| compound | functional | remark | W_sep [J/m²] |
|---|---|---|---|
| cubic BN (100) covered by orthorhombic perovskite SrRuO3 (101) | r2SCAN+rVV10 | this method failed a lab check: work of separation | 3.70 |